r2SCAN gives Bi$_{4}$CaO$_{13}$Si$_{3}$ (space group P6$_{3}$) an average atomic basin volume of calcium from Bader analysis of 11.7 Å3, an average atomic basin volume of bismuth from Bader analysis of 18.0 Å3, an average atomic basin volume of silicon from Bader analysis of 2.8 Å3 and an average atomic basin volume of oxygen from Bader analysis of 14.8 Å3.